HSE06, on r²SCAN's cells gives Ca2HgAs2 (space group I4/mmm) a pressure derivative of the HSE06 energy gap of -106.0 meV per GPa.